Computed values

According to HISS, N-decorated O vacancy near the interface of amorphous ZrO<sub>2</sub> on amorphous SiO<sub>2</sub> (0.3 Å into the amorphous ZrO2 from interface 1) (remark: one site in one model; a lower structure may be missing; the defect moves or rebonds away from this site; includes a wider rearrangement of the stack; not checked against measurements) has a binding energy of N relative to a free N atom (positive if bound), charge state +2 before and after binding of 1.13 eV. According to r²SCAN, N-decorated O vacancy near the interface of amorphous HfO<sub>2</sub> on amorphous In<sub>2</sub>O<sub>3</sub> (0.0 Å into the amorphous HfO2 from interface 1) (remark: one site in one model; a lower state of another sort isn't counted; a lower structure may be missing; the defect moves or rebonds away from this site; includes a wider rearrangement of the stack; not checked against measurements) has an energy released on binding a free N atom, with the Fermi level at mid-gap of amorphous In<sub>2</sub>O<sub>3</sub> of 3.01 eV. According to HSE, an O vacancy with added N near the interface of orthorhombic Hf0.5Zr0.5O2(100) on amorphous Al2O3 (0.0 Å into the amorphous Al2O3 from interface 1) (remark: one site in one model; a lower structure may be missing; not checked against measurements) has a binding energy of N relative to a free N atom (positive if bound), charge state +2 before and after binding of 1.73 eV and a binding energy (positive if bound) relative to a free N atom (Fermi level at mid-gap of orthorhombic Hf0.5Zr0.5O2) of 3.36 eV. According to HISS, N-decorated O vacancy near the interface of amorphous SiO<sub>2</sub> on amorphous InGaZnO<sub>4</sub> (2.2 Å into the amorphous InGaZnO4 from interface 2) (remark: one site in one model; includes a wider rearrangement of the stack; an unsure charge correction; not checked against measurements) has a binding energy of N relative to a free N atom (positive if bound), charge state +1 before and after binding of 3.48 eV. At the HSE06+D3(BJ) level, an S vacancy with added N near the interface of amorphous Al2O3 on monolayer MoS2 (1.5 Å into the monolayer MoS2 from interface 1) (remark: one site in one model; a broken-symmetry spin state; not checked against measurements) shows a binding energy of N relative to a free N atom (positive if bound), charge state -1 before and after binding of 6.45 eV. According to HSE, V_O + N near the Al<sub>2</sub>O<sub>3</sub>/Al<sub>0.25</sub>Ga<sub>0.75</sub>N(0001) interface (1.1 Å into the amorphous Al2O3 from interface 2, the N face, (000-1), of Al0.25Ga0.75N against Al2O3) (remark: one site in one model; a nearby site is lower; a lower state of another sort isn't counted; a lower structure may be missing; not checked against measurements) has a binding energy with respect to free atomic nitrogen (positive if favorable) for a Fermi level at the Al<sub>0.25</sub>Ga<sub>0.75</sub>N valence band edge of 3.49 eV. According to HSE, N-decorated O vacancy near the interface of amorphous HfO<sub>2</sub> on amorphous InGaZn<sub>4</sub>O<sub>7</sub> (0.2 Å into the amorphous HfO2 from interface 1) (remark: one site in one model; the defect moves or rebonds away from this site; a lower structure may be missing; includes a wider rearrangement of the stack; not checked against measurements) has a binding energy of N relative to a free N atom (positive if bound), charge state +2 before and after binding of 2.19 eV and an E<sub>bind</sub> of N (isolated-atom reference, positive = stable against loss of the atom), E<sub>F</sub> at the amorphous InGaZn<sub>4</sub>O<sub>7</sub> CBM of 2.27 eV.